Ag (silver) [Fm-3m], Ga substituting for Ag at the (111) coherent twin boundary
functional: RPBE on rescaled r²SCAN geometries (VASP)
remark: not checked against measurements
segregation energy at the site closest to the fault plane (negative = bound): -0.015 eV

Pt [Fm-3m], Si on Pt's site at the intrinsic stacking fault on (111)
functional: r2SCAN
remark: not checked against measurements; a lower structure may be missing
segregation energy at the site closest to the fault plane (negative = bound): -0.099 eV

Rh_Co defect 0.1 Å beneath the Co/Si-terminated (100) surface of CoSi
functional: RPBE on rescaled rev-vdW-DF2 geometries
remark: the same calculation in rev-vdW-DF2 missed its lab check on pure metals
solute segregation energy (zero at the corresponding site 4.3 Å deep, negative where this site is more stable): -0.71 eV

Zn-substituted NiAl(100) (Al-terminated, one Al → Zn, site depth 2.9 Å)
functional: RPBE on rescaled rev-vdW-DF2 geometries
remark: the same calculation in rev-vdW-DF2 missed its lab check on pure metals
solute segregation energy (zero at the corresponding site 5.7 Å deep, negative where this site is more stable): -0.10 eV

Si-terminated C49-TiSi2(021) surface with one Si atom of its top plane replaced by Ni, axes a < c < b, Ni relaxes off the site
functional: BEEF-vdW on rescaled rev-vdW-DF2 geometries
remark: the same calculation in rev-vdW-DF2 missed its lab check on pure metals; the real surface would probably be partly covered by its own adatoms; reference state: not fully relaxed
solute segregation energy (zero at the corresponding site 5.4 Å deep, negative where this site is more stable): -0.09 eV

Os (osmium) [P63/mmc], substitutional Mn solute on the Os site at the (0001) deformation fault (I2)
functional: RPBE on r²SCAN geometries
remark: not checked against measurements; this method finds another magnetic state
segregation energy at the site closest to the fault plane (negative = bound): -0.103 eV